Computed values

r2SCAN+rVV10 run on AgIn3P2Te2 (P-4m2, tetragonal), interstitial aluminum atom (Al_i) (remark: with one In atom pushed out of its site) finished: lattice volume expansion due to a single aluminum interstitial = 19.2 Å^3
r2SCAN run on Co3Ni (P63/mmc), interstitial Al (remark: with one Co atom pushed out of its site) finished: lattice volume expansion due to a single aluminum interstitial = 23.9 Å^3
r2SCAN run on BBiHf2 (P6_3/mmc, hexagonal), interstitial aluminum atom (Al_i) finished: lattice volume expansion due to a single aluminum interstitial = 19.7 Å^3, M_tot(host cell + one Al atom) − M_tot(host cell) = 0.00 Bohr magnetons
r2SCAN+rVV10 run on In2SSe2 (I4_1md, tetragonal), interstitial aluminum atom (Al_i) finished: lattice volume expansion due to a single aluminum interstitial = 3.5 Å^3, M_tot(host cell + one Al atom) − M_tot(host cell) = 0.00 Bohr magnetons